First-principles data

Formula & Symmetry & Theory & net magnetization [Bohr magnetons per atom] \\
\hline
Na$_4$ScPu$_3$S$_8$ & R-3m & r2SCAN & 0.94 \\
UAu2Sn & I4/mmm & r2SCAN & 0.00 \\
CeSc$_2$I$_6$ & C2/m & r2SCAN+rVV10 & 0.00 \\
CaNi$_{12}$ & I4/mmm & r2SCAN & 0.61 \\
UVP & Pnma & r2SCAN & 0.42 \\
La3Tl & Pm-3m & r2SCAN & 0.27 \\
MnFe(PO$_4$)$_2$ & P2$_1$/m & r2SCAN+U & 0.00 \\
Cs$_3$YNp$_2$Se$_6$ & C2/m & r2SCAN+rVV10 & 0.67 \\